Calculated properties

r2SCAN+rVV10//rev-vdW-DF2 gives NiCl* on H-precovered Ni-terminated δ-Ni2Si(100) (cell axes ordered b < a < c, 11.5 H per nm²) (periodic surface cell of 1.05 square nanometres) (remark: the same calculation in rev-vdW-DF2 missed its lab check on clean surfaces) a formation energy, ΔE_form, using solid Ni, HCl gas and H2 gas as references of -1.15 eV and a ΔΔE_ads vs. clean surface (positive = weaker binding) of 0.30 eV.

binary-encounter-Bethe (BEB) theory on G0W0 levels//ωB97X-D3(BJ) predicts that gaseous W(C6H6)(CO)2 (name: (benzene)dicarbonyltungsten) (remark: not checked against measurements) has a maximum total electron ionization cross section σ_max of 27.9 Å² and an incident electron energy at maximum ionization cross section of 72 eV.

PBE0-D3(BJ)/SMD//B3LYP-D4 predicts that the aqueous cleavage of the B-N bond of B(NH2)2-NHB(NH2)2 (a cluster model of boron nitride) by F⁻ (3 further explicit waters, etchant at 1 mol/L, associative path) (remark: this method missed its lab check) has a reactant-complex free energy at 25 °C, referenced to the free reactants of 29.9 kJ mol⁻¹, a Gibbs free energy change at 25 °C from the separated reactants to transition state 1 (B-F bond-forming step) of 100.5 kJ mol⁻¹, a relative Gibbs energy of intermediate 1 (adduct, 25 °C, separated reactants = 0) of 78.3 kJ mol⁻¹, a relative free energy of the second transition structure (H transfer) at 25 °C, with the sum of the isolated reactants set to zero of 95.6 kJ mol⁻¹, a Gibbs free energy change from the separated reactants to the second intermediate, an adduct, at 25 °C of 97.9 kJ mol⁻¹ and a free energy of the third transition state (B-N bond breaking) with respect to the isolated reactants at 25 °C of 118.4 kJ mol⁻¹.

DFT-r2SCAN gives the Zn–In complex (Zn_Si–In_Si) in diamond cubic Si in Fd-3m, no. 227 (net magnetization 1 μB (q = 0), 0 μB (q = -1)) (remark: depends on the cell's size) a generalised configuration coordinate offset ΔQ between the 0 and -1 charge states of 0.44 amu^½ Å and a maximum atomic displacement between charge states 0 and -1 of 0.02 angstrom.